Simulation summary

At the HSE06 level, CaLa₃Rh₄O₁₂ in Pm shows a calculated Eg (one spin channel) of 1.93 eV.